Computed values

Calculations on a substrate-free Hf₀.₅Zr₀.₅O₂ film with a thickness of 6 cation layers, cut parallel to the (100) plane of the polar Pca21 crystal (polar axis c, Hf and Zr in alternate planes, at -1.5% biaxial strain, bare) with r2SCAN+rVV10 (remark: not checked against measurements) yield a mean bond length of O bound to 2 cations (at the polarization's negative face) of 2.01 Å, a mean Bader charge of O bound to 2 cations (at the polarization's negative face) of -1.27 e, a mean bond length of O bound to 3 cations (at the polarization's negative face) of 2.06 Å, a mean Bader charge of O bound to 3 cations (at the polarization's negative face) of -1.30 e, a mean bond length of O bound to 4 cations (at the polarization's negative face) of 2.21 Å and a mean Bader charge of O bound to 4 cations (at the polarization's negative face) of -1.34 e.